Task: estimate the optB88-vdW//rev-vdW-DF2 result for the reaction EtCpH* → (EtCp)* + H* on Al-terminated NiAl(100) (EtCpH: 1-ethylcyclopentadiene) (remark: not checked against measurements).
Answer: ΔrE for separately adsorbed species -0.24 eV

Q: What does rev-vdW-DF2 give for the reaction Ru(C6H6)(chd)* → Ru(C6H6)* + chd* on Al/Ru-terminated RuAl(110) (chd: 1,3-cyclohexadiene) (remark: this method puts whole depositions too far uphill)?
A: The ΔrE for separately adsorbed species is -2.45 eV.

Task: estimate the optB88-vdW//rev-vdW-DF2 result for the reaction OCCHCO* → CHCO* + CO* on Rh(100) (remark: not checked against measurements).
Answer: ΔrE for separately adsorbed species -0.96 eV

Q: What does r²SCAN+rVV10//rev-vdW-DF2 give for the reaction Ir(EtCp)* + O* → Ir(cyclo[C(CH2CH2)CHCHCHCH])* + OH* on Ir(100) (remark: this method puts whole depositions too far uphill; an adsorbate's ring lies on the surface, and has nearly left its metal)?
A: The ΔrE for separately adsorbed species is -0.67 eV.

Q: What does rev-vdW-DF2 give for O3* → O2* + O* on Ru(0001) already carrying 5.9 × 10¹⁴ Cl adatoms/cm² (in-plane cell area 1.02 nm²) (remark: not checked against measurements; an adsorbed state may be short-lived; it may split as it lands)?
A: The ΔrE for separately adsorbed species is -2.83 eV.

Q: What does RPBE//rev-vdW-DF2 give for SiCl3F* dissociation to SiCl3* and F* on NiSi(010) with mixed Ni/Si termination (indexed with b < a < c) (remark: not checked against measurements)?
A: The ΔrE for separately adsorbed species is -0.66 eV.

Task: estimate the rev-vdW-DF2//r²SCAN+rVV10 result for the reaction O-H* + O-Y(OH)2* → (O)2Y(OH)* + H2O (condensation; following O-H* + YCp3 → O-Y(C5H5)2* + CpH and then O-Y(C5H5)2* + H2O → O-Y(C5H5)(OH)* + CpH and then O-Y(C5H5)(OH)* + H2O → O-Y(OH)2* + CpH; the grafted Y is bonded to two O and one OH of the surface) on a-SiO2 (4.1 OH/nm²) (in-plane supercell area of 1.45 nm²) (remark: not checked against measurements; a surface group had already gained or lost an atom, unlike in the equation; may be largely strain; one patch of a glass that a learned potential made; the starting fragment isn't quite the equation's).
Answer: reaction energy ΔE with the products at infinite separation 0.84 eV, ΔEr to the adsorbed state, before desorption -0.06 eV and desorption energy of the gaseous byproduct 0.89 eV

Task: estimate the rev-vdW-DF2 result for H transfer to the surface (SiH4* → SiH3* + H*) on the Si-terminated (112) slab of tetragonal MoSi2 with a preadsorbed F layer of 16.9 atoms nm⁻² (in-plane cell area 1.24 nm²) (remark: not checked against measurements; the surface itself rearranges; the layer rearranges into a higher form than its reference, and a lower one may exist; the layer has a lower arrangement that the search missed; may include a further rebuilding of the surface).
Answer: ΔrE for separately adsorbed species 0.64 eV

Q: What does RPBE//r²SCAN+rVV10 give for the reaction O-H* + (O)2GaEt* → (O)3Ga* + C2H6 (later ligand exchange; following O-H* + GaEt3 → O-GaEt2* + C2H6 and then O-H* + O-GaEt2* → (O)2GaEt* + C2H6; the grafted Ga is bonded to two O and one OH of the surface) on hydroxylated α-Al2O3(0001) (15.3 bridging OH nm⁻²) (in-plane supercell area of 1.37 nm²) (remark: not checked against measurements)?
A: The reaction energy ΔE with the products at infinite separation is 0.01 eV, the ΔEr to the adsorbed state, before desorption is 0.28 eV and the desorption energy of the gaseous byproduct is -0.27 eV.